HSE06 hybrid DFT predicts that Ca$_2$CdSbP (Cmc2$_1$, orthorhombic) has a theoretical least direct gap of 1.28 eV, a theoretical band gap with spin-orbit coupling of 0.91 eV and a theoretical least direct gap with spin-orbit coupling of 1.19 eV.

HSE06 hybrid DFT predicts that C$_{18}$H$_{24}$FeN$_{14}$O$_6$ (R$\bar{3}$, rhombohedral) has a theoretical band gap of 3.14 eV.

r²SCAN shifted to the HSE06 gap predicts that EuSbO$_4$ (P2$_1$/c, monoclinic) has a refractive index at long wavelengths of 1.93, an electronic permittivity of 3.73, a refractive index at 589 nm of 1.97, a birefringence at long wavelengths of 0.069, a birefringence at 589 nm of 0.080 and a Abbe number of 29.

r2SCAN meta-GGA predicts that Y$_2$AgP$_2$O (C2/m, monoclinic) has a mean Bader charge (Y) of 1.98 e, a mean Bader charge (Ag) of -0.08 e, a mean Bader charge (P) of -1.22 e and a mean Bader charge (O) of -1.44 e.

r2SCAN meta-GGA gives Sc8As3PTe4 (R-3m) an electrons per atom (filled shells, P 3p) of 4.1, a band centre from the Fermi level (filled shells, P 3p) of -3.60 eV, an electrons per atom (filled shells, Te 5s) of 1.7, a band centre from the Fermi level (filled shells, Te 5s) of -12.32 eV, an electrons per atom (filled shells, Te 5p) of 4.7 and a band centre from the Fermi level (filled shells, Te 5p) of -3.94 eV.

r²SCAN+rVV10 gives AgIrBr$_4$ (C2/m, monoclinic) a hole mass (along b) of 0.55 m_e, a hole mass (at 2° from the normal to the ab plane) of 0.99 m_e and a hole mass (at 2° from a) of 3.5 m_e.

r²SCAN+rVV10 gives InNbTe$_2$ (P$\bar{6}$m2, hexagonal) a permittivity at 633 nm (ε1) of 7.3 and a permittivity at 633 nm (ε2) of 14.

r2SCAN meta-GGA predicts that PuCoGeH$_2$ (Cmcm, orthorhombic) has a site moments (Pu) of 4.23 μB, a site moments (Co) of 0.92 μB and a site moments (Ge) of -0.10 μB.

r2SCAN meta-GGA gives C$_8$H$_7$KS$_2$ (P2$_1$/c, monoclinic) a r2SCAN gap without the coupling of 1.95 eV.

r2SCAN meta-GGA gives Ba2PbCeO6 (P21/c) a field gradient Vzz (Ce) of -2.40 ×10²¹ V/m² and a field gradient's asymmetry (Ce) of 0.91.

HSE06 hybrid DFT gives La$_6$FeGe$_2$S$_{14}$ (P3, trigonal) a theoretical least direct gap of 2.60 eV.

r2SCAN meta-GGA predicts that SrAgAu$_2$Al (I$\bar{4}$m2, tetragonal) has an elastic constant (C11) of 84.1 GPa, an elastic constant (C12) of 62.9 GPa, an elastic constant (C13) of 71.9 GPa, an elastic constant (C33) of 117 GPa, an elastic constant (C44) of 9.5 GPa and an elastic constant (C66) of 18.0 GPa.

r²SCAN+U+rVV10 gives FeI2F2 (Cmmm) a plasma frequency of 4.16 eV, a rms Fermi velocity of 11.6 ×10⁵ m/s, a resistivity times mean free path of 32.8 ×10⁻¹⁶ Ω m², a lowest plasma frequency of 0.17 eV, a highest plasma frequency of 7.20 eV and a resistivity times mean free path along best axis of 11.0 ×10⁻¹⁶ Ω m².

r2SCAN meta-GGA predicts that La$_2$NSe (R3m, rhombohedral) has a reflectance (450 nm) of 24 %, a reflectance (550 nm) of 21 %, a reflectance (633 nm) of 23 % and a reflectance (650 nm) of 28 %.

r2SCAN meta-GGA gives ZnVAsO$_6$ (P$\bar{3}$1c, trigonal) a mean Bader charge (Zn) of 1.47 e, a mean Bader charge (V) of 2.37 e, a mean Bader charge (As) of 2.90 e and a mean Bader charge (O) of -1.12 e.

r2SCAN meta-GGA gives monoclinic CuF$_2$ a bulk modulus of 84 GPa.

r2SCAN meta-GGA predicts that KGaF$_4$ (Cmcm, orthorhombic) has an electron mass (along a) of 0.53 m_e, an electron mass (along c) of 0.56 m_e and an electron mass (along b) of 0.72 m_e.

r2SCAN meta-GGA predicts that orthorhombic CsH$_2$AsO$_4$ has an energy above hull of 0.0 meV/atom, a cohesive energy of 3.92 eV/atom and a density of 3.55 g/cm³. Measurements on CsH2AsO4 (I-42d) find a density of 3.53 g/cm³ (single crystal).

r²SCAN+rVV10 predicts that PbIn$_2$Br$_4$ (C2/m, monoclinic) has a mean Bader basin volume (Pb) of 25.2 Å³, a mean Bader basin volume (In) of 29.0 Å³ and a mean Bader basin volume (Br) of 36.6 Å³.

r²SCAN+rVV10 gives Ba$_5$Sb$_4$ (Cmce, orthorhombic) an electron density of states mass of 6.0 m_e, an effective density of conduction states at 300 K of 3.7e+20 per cm³, a distance to the next conduction band of 0.00 eV, a hole mass of 0.67 m_e, a hole density of states mass of 0.81 m_e and an effective density of valence states at 300 K of 1.8e+19 per cm³.

HSE06 hybrid DFT gives C$_{12}$H$_{16}$Br$_2$CuN$_8$ (C2/c, monoclinic) a theoretical least direct gap of 4.00 eV.

r2SCAN meta-GGA predicts that Sc3Sn4 (Cmcm) has a plasma frequency of 2.78 eV, a rms Fermi velocity of 4.23 ×10⁵ m/s, a resistivity times mean free path of 28.4 ×10⁻¹⁶ Ω m², a lowest plasma frequency of 2.55 eV, a highest plasma frequency of 3.01 eV and a resistivity times mean free path along best axis of 24.7 ×10⁻¹⁶ Ω m².

r²SCAN+rVV10 gives Ba2CaInTe5 (Cmc21) an electrons per atom (filled shells, Ba 5p) of 6.0, a band centre from the Fermi level (filled shells, Ba 5p) of -12.60 eV, an electrons per atom (filled shells, In 5s) of 1.1, a band centre from the Fermi level (filled shells, In 5s) of -5.71 eV, an electrons per atom (filled shells, In 5p) of 1.8 and an electrons per atom (filled shells, Te 5s) of 1.8.

r²SCAN+U shifted to the HSE06 gap predicts that MgMnP$_2$O$_7$ (C2, monoclinic) has an onset of direct absorption at 1 per μm of 6.32 eV, a theoretical onset above band gap of 0.61 eV, an onset of direct absorption at 10 per μm of 7.95 eV, a direct absorption at 589 nm of 0.00 per μm and an efficiency of an ideal solar cell 0.5 μm thick by direct absorption of 0.0 %.